DFT results

Bi4Se2S [R-3m] by LDA → atomic volume 28.3 Å³/atom
Pt2TeSeS2 [P3m1], 1 + 1 superlattice by r2SCAN+D3(BJ) → crystal density 9.066 g/cm^3, ⟨d$_{NN}$⟩ 2.489 Å, lattice parameter along the a axis 3.732 Å, cell length c 10.03 Å, mean interatomic distance between selenium and its 3 nearest neighbouring atoms 2.507 Å, mean interatomic distance between tellurium and its 3 nearest neighbouring atoms 2.603 Å
ScAgCuIn [F-43m] by HSE12 → calculated band gap 0.00 eV
MgAs2 [I4122] by SG4 → elastic stiffness constant C$_{33}$ 86.75 GPa, elastic stiffness constant C$_{44}$ 20.52 GPa, Poisson's ratio ν$_{H}$ in the Hill approximation 0.349